First-principles data

the gas-phase reaction BH2(iBu) → BH3 + Me2C=CH2 was studied in CCSD(T)//ωB97M-V (remark: the same calculation in ωB97M-V missed its lab check; the saddle lies below the separated products), where its single-step enthalpy barrier at 298 K equals 66.1 kJ/mol.

CH₃CH₂CH₂CH₂ on Al-terminated RuAl(100) was studied in optB88-vdW//rev-vdW-DF2 (remark: the same calculation in rev-vdW-DF2 missed its lab check), where its E_f (vs. CH₄(g), H₂(g)) equals 1.76 eV.

Trichloro(cyclopentadienyl)hafnium adsorbed on amorphous WO3 with 4.1 OH per nm² (a model of tungsten's native oxide) (1.46 nm² cell) was studied in transition-state theory on rev-vdW-DF2//r2SCAN+rVV10 (remark: not checked against measurements; one patch of a glass that a learned potential made), where its activation energy of non-dissociative desorption at 250 °C (Arrhenius) equals 0.89 eV, its log10 of the rate constant for non-dissociative desorption in s⁻¹ at 150 °C equals 7.5, its log10 of the rate constant for non-dissociative desorption in s⁻¹ at 250 °C equals 9.6, its log10 of the rate constant for non-dissociative desorption in s⁻¹ at 350 °C equals 11.0 and its log10 of the rate constant for non-dissociative desorption in s⁻¹ at 450 °C equals 11.9.

self-trapped holes (a peroxide at charge +2) in amorphous In-Zn oxide (In:Zn = 1:5) (on atoms within a few Å of an O site at the top of the valence band, originally bonded to Zn at 1.89 Å, Zn at 1.91 Å, Zn at 1.93 Å, Fermi level at the conduction band minimum, against the perfect film) was studied in HSE06 (relaxed in HSE06) (remark: a learned potential made the glass; not checked against measurements, and a related check on crystals missed; one site in one model), where its E_f (q = +2) equals 3.30 eV.

Within harmonic transition-state theory on r2SCAN+rVV10//rev-vdW-DF2, H atom transfer from adsorbed SiH₃F to the Si-terminated NiSi₂(111) surface, leaving SiH₂F* (remark: the same calculation in rev-vdW-DF2 missed its lab check on barriers) is found to have a log10(k_f/s⁻¹) at 200 °C of 5.1, a log10(k_f/s⁻¹) at 300 °C of 6.3, a log10(k_f/s⁻¹) at 400 °C of 7.1, a base-10 logarithm of the per-site reverse rate constant in s⁻¹ at 300 °C and unit coverages of -0.8 and a log10 of the reaction probability per gas-surface collision at 300 °C of -6.6.

Within HSE, H at the N position (H_N) in AlN (aluminum nitride) is found to have a closest hydrogen–aluminum distance, charge state -2 of 1.75 Å and an off-centre displacement of the H atom at charge -2 of 1.36 Å.

Se diffusion along the Σ9 (221)[1-10] symmetric tilt grain boundary in fcc Ag was studied in GGA-PBEsol (remark: the same calculation in r2SCAN missed its lab check), where its Se–V pair migration energy along [1-10] (Ag sites) equals 0.25 eV, its Se–V pair migration energy along [11-4] (Ag sites) equals 0.65 eV, its Se interstitial(cy) migration barrier along [1-10] equals 0.51 eV and its Se interstitial(cy) migration barrier along [11-4] equals 0.80 eV.

the gas-phase dissociative ionization e⁻ + InBr3(OMe2) → InBr2(OMe2) + Br⁺ + 2 e⁻ was studied in B2GP-PLYP-D3(BJ)//ωB97X-D3(BJ) (remark: not checked against measurements), where its 0 K thermochemical limit for the reaction equals 15.10 eV.

Within ωB97M-V//ωB97X-D3(BJ), gaseous MgF (name: magnesium monofluoride) is found to have an energy change on structural relaxation of the cation after vertical ionization of -0.05 eV and an anion relaxation energy (E_relaxed − E_neutral geometry) of -0.04 eV.

Within rev-vdW-DF2, an ordered monolayer of the alkyne C6H10 (Si-H* + R-C≡CH → Si-CH=CHR*, R = butyl) on H-passivated Si(100)-2×1 surface with H–Si–Si–H dimers (coverage 3.38 molecules nm⁻², 2 per surface cell) (remark: not checked against measurements) is found to have a monolayer formation energy per molecule from the uncoated substrate and the vapor (negative values favorable) of -2.31 eV and an area-normalized reaction energy with respect to the uncoated substrate and the vapor (negative values favorable) of -7.8 eV/nm².

Within PBE0-D3(BJ), gaseous Si(NMe2)3(hfac) (hfac: hexafluoroacetylacetonato) is found to have a r(Si-N) between the central atom and the ligand of 1.697 Å, a shortest center-to-ligand Si-O distance of 1.706 Å, a longest Si–O coordination distance at the Si center of 3.446 Å, an intrinsic atomic orbital partial charge on the central silicon of 1.56 e and a net atomic charge of the central silicon atom by Bader partitioning of 3.18 e.

Within optB88-vdW//r2SCAN+rVV10, the reaction [C5H7O2]* + Mo(NtBu)2(NMe2)2 → NMe2* + [C5H7O2]Mo(NtBu)2(NMe2)* (Mo(NtBu)2(NMe2)2 = bis(tert-butylimido)bis(dimethylamido)molybdenum) at a full inhibitor layer of acetylacetone (enol) (bound by Hacac + OH* → C5H7O2* + H2O; 3.6 per nm²), less one molecule per cell, on amorphous Al₂O₃ with 7.2×10¹⁴ OH/cm² (cell footprint 1.11 nm²) (remark: not checked against measurements; a lower path may exist; one patch of a glass that a learned potential made; the slab has a lower form) is found to have a transition-state level, with the zero of energy at the separated reactants of 1.27 eV.

Within HSE, Cr at the Si position (Cr_Si) in zinc blende SiGe in F-43m (ordered alloy, lowest-energy configuration for each charge state) (remark: not checked against measurements) is found to have a trap level E_t − E_v (0/1−) of 0.65 eV, a pressure coefficient of ε(0/-1) − E_V of 0 meV/GPa and a pressure coefficient of E_C − ε(0/-1) of -18 meV/GPa.

gaseous BCl3(SMe2) (name: trichloro(dimethyl sulfide)boron) was studied in binary-encounter-Bethe (BEB) theory on Hartree-Fock orbitals with an ωB97M-V threshold (remark: not checked against measurements), where its electron-impact ionization rate constant (Maxwellian EEDF, T_e = 2 eV) equals 3.9e-16 m³/s, its electron-impact ionization rate constant (Maxwellian EEDF, T_e = 3 eV) equals 3.6e-15 m³/s, its electron-impact ionization rate constant (Maxwellian EEDF, T_e = 5 eV) equals 2.5e-14 m³/s and its electron-impact ionization rate constant (Maxwellian EEDF, T_e = 10 eV) equals 1.4e-13 m³/s.

Within GGA-PBEsol, cubic Al (aluminum) in Fm-3m (tensile axis ∥ [210], all other σ_ij = 0) (remark: not checked against measurements) is found to have an engineering strain corresponding to the ideal tensile strength of 15 %.

orthorhombic AlPdY (after r2SCAN structural relaxation, unit cell with b < a < c) was studied in r²SCAN, where its ballistic-limit conductance per cross-sectional area, current crossing the (111) plane equals 0.411 ×10¹⁵ S/m².

AbBcA BaCcB-stacked bilayer Ga₂Se₃ (α-In₂Se₃ structure) with the tetrahedral sides facing outward (stacking sequence read from the bottom up, capital letters denote anions) was studied in optB86b-vdW (remark: not checked against measurements; sensitive to the choice of valence shells), where its distance from the top atomic plane of the lower layer to the bottom atomic plane of the upper layer equals 3.104 Å.

gaseous FeO⁺ (sextet, cation of: iron monoxide) was studied in B2GP-PLYP-D3(BJ)//ωB97X-D3(BJ) (remark: the quartet is spin-contaminated, so the true gap may differ much), where its relative electronic energy of the quartet state (sextet = 0) equals 0.69 eV.

Within PBEsol ΔSCF on r2SCAN+rVV10 geometries, a C atom (in CH3; bonded to 3 H, and to Ru of the surface) of reacted HfCp2Me2 (split into C11H13Hf (on O) and CH3 (on Ru)) on Ru(0001) with one hcp-bound O atom per four top-layer Ru atoms (2×2 periodicity) (surface coverage 0.99 nm⁻²) (remark: not checked against measurements; other products may be lower) is found to have a core-level C 1s binding-energy shift (relative to C bonded to 3 H and Hf in gaseous HfCp2Me2, after adding the adsorbate-free surface's work function) of -0.56 eV.

wurtzite ZnO co-doped with Na (4.17% of cation sites) and In (4.17% of cation sites) (no applied stress, one SQS realization with cell contents Zn₄₄Na₂In₂O₄₈) was studied in r2SCAN+rVV10 (remark: not checked against measurements), where its unit-cell edge length a equals 3.254 Å and its unit-cell edge c equals 5.216 Å.

an O vacancy with added 2 H near the interface of amorphous Al2O3 on amorphous InGaZnO4 (5.1 Å into the amorphous Al2O3 from interface 1) was studied in HISS (remark: one site in one model; the passivant doesn't stay bonded at the defect; the same calculation in HSE06 missed its lab check), where its (+4/+2) charge transition level above the VBM of amorphous InGaZnO₄ equals 2.72 eV.

Within RPBE, vanadium (V, which isn't a vacancy) on Ni's site in B2 NiAl in Pm-3m (remark: not checked against measurements) is found to have a triply degenerate eigenvalue of the elastic dipole tensor (> 0 for dilatation of the crystal) of 6.1 eV.

Cl-covered Ge(100) at 1.6 Cl atoms/nm², starting from the clean p(2×2) buckled-dimer surface (simulation cell with a 1.28 nm² cross-section parallel to the surface) was studied in r2SCAN+rVV10, where its number of broken back bonds per cell equals 0.0.

Within r2SCAN-D4//ωB97X-D3(BJ), the gas-phase formation of Al(SiCl₃)(CH₃)₂ and CH₄ from Al(CH₃)₃ and SiHCl₃ by silylation (remark: not checked against measurements) is found to have an enthalpy of reaction at 298 K of -18.5 kJ/mol.